{"formula": "RbAsO2", "sg": "Pbcm, no. 57", "case": "V_{Rb}^{0}, supercell of 32 atoms", "xc": "r²SCAN", "average displacement of first-nearest-neighbor atoms away from the defect site [Å]": 0.118, "largest host-atom relaxation distance [Å]": 0.458}
{"formula": "sodium yttrium oxide NaYO2", "sg": "C2/c, no. 15", "case": "Li_{i}^{0}, supercell of 32 atoms", "xc": "GGA-PBEsol", "calculated widest DOS gap near the Fermi level EF [eV]": 4.251, "calculated gap between the highest occupied and lowest unoccupied levels [eV]": 0.000}
{"formula": "rubidium osmium fluoride Rb2OsF6", "sg": "P-3m1, no. 164", "case": "V_{Rb}^{0}, 27-atom supercell, elemental reference states", "xc": "r2SCAN+rVV10", "remark": "doubtful: the cell's symmetry or starting geometry may have kept it from a lower structure", "E_f [eV]": 3.45}
{"formula": "Sb8Te3", "sg": "C2/m, no. 12", "xc": "rev-vdW-DF2", "density of states within about 0.4 eV of the Fermi energy [states/eV per atom]": 0.192}
{"formula": "LuSbI6", "sg": "C2, no. 5", "case": "sheet, 1-layer", "xc": "optB88-vdW", "IP [eV]": 6.34}
{"formula": "Cs4KCuO2Se", "sg": "P4/mmm", "case": "neutral Cu-on-Se antisite, 36-atom cell, from the pure elements", "xc": "r²SCAN", "E_f [eV]": 5.21}
{"formula": "Ga4Li4S4Te3Se", "sg": "P1, no. 1", "xc": "GGA-PBEsol", "hole eff. mass (directional harmonic avg.) [m₀]": 0.510, "formation energy referenced to the Cc phases of LiGaSTe and LiGaSSe [meV atom⁻¹]": 4.150}
{"formula": "Ti-Ni-Al compound TiNi3Al4", "sg": "I4/mmm, no. 139", "case": "(100) facet, 9.7 Å thin film", "xc": "GGA-PBEsol", "work function [eV]": 4.56}
{"formula": "magnesium nickel arsenide MgNi4As2", "sg": "P4_2/mnm, no. 136", "xc": "r2SCAN+rVV10", "volume per atom [Å^3/atom]": 13.2}
{"formula": "Y2C3N6", "sg": "P-1, no. 2", "case": "Rh_{Y}, 1-in-6 replacement", "xc": "r²SCAN", "ΔE_sub [eV]": 8.38}
{"formula": "manganese gallium germanide Mn4GaGe", "sg": "Cmcm, no. 63", "xc": "optPBE-vdW", "magnetic moment [μB per atom]": 1.88}
{"formula": "calcium molybdenum oxide CaMo2O4", "sg": "Imma, no. 74", "case": "vanadium substitutional on Mo, 1-in-8 replacement", "xc": "HISS", "net spin magnetisation per cell [μB]": 1, "largest atomic spin magnetic moment [μB]": 1.895}
{"formula": "Ga2PAs", "sg": "Pmc21", "xc": "r²SCAN", "hole eff. mass (directional harmonic avg.) [m₀]": 0.224}
{"formula": "Sc3As2S", "sg": "P-3m1, no. 164", "xc": "PET-MAD-S 1.6 (machine-learned potential)", "heat of formation [eV/atom]": -1.79}
{"formula": "MoK3O3F3", "sg": "R3, no. 146", "case": "Ta_{Mo}, Ta doping level: 14.3%", "xc": "GGA-PBEsol", "net spin magnetisation per cell [μB]": 1, "largest atomic spin magnetic moment [μB]": 0.308}
{"formula": "Ti-Co-Ir compound Ti2CoIr3", "sg": "Pmn2_1, no. 31", "xc": "GGA-PBEsol", "heat of formation [eV/atom]": -0.64}